| Compound | Symmetry | System | Theory | Remark | Largest local spin magnetic moment μ_spin [μ_B] |
|---|---|---|---|---|---|
| SnMn4O8 | C2/m, monoclinic | - | r²SCAN | not the ground state | 3.515 |
| MnAg2F6 | C2/m, monoclinic | - | PBEsol+U | - | 3.128 |
| CaTiF6 | R-3 | In substituting for Ti, 1 in 4 | mBEEF | - | 0.122 |
| PtCo2Fe(100) surface | I-4m2, tetragonal | d_slab = 3.6 Å | HISS | - | 3.495 |
| In4Sc4K8PO15 | Cm, monoclinic | - | r²SCAN | - | 0.494 |
| TaGdNaKO5(100) surface | P4/nmm, tetragonal | d_slab = 11.3 Å | HSE06 | - | 6.949 |
| BiMnSe2Br(001) surface | Pnma, orthorhombic | d_slab = 12.7 Å | PBEsol | not the ground state | 4.299 |
| MnSrCs2Br6(10-10) surface | P-3m1, trigonal | d_slab = 6.7 Å | WC | - | 4.519 |